Simulation summary

gaseous Ti(vinyl)Cl3⁻, doublet, anion of: trichloro(vinyl)titanium
functional: ωB97X-D3(BJ)
maximum Cl–Ti–Cl valence angle: 116 °

gaseous Ti(CF3)Cl3⁻, doublet, anion of: trichloro(trifluoromethyl)titanium
functional: ωB97X-D3(BJ)
maximum Cl–Ti–Cl valence angle: 117 °

gaseous Ti(CH2SiMe3)Cl3⁺, doublet, cation of: trichloro(trimethylsilylmethyl)titanium
functional: ωB97X-D3(BJ)
remark: the ion is at best metastable
maximum Cl–Ti–Cl valence angle: 114 °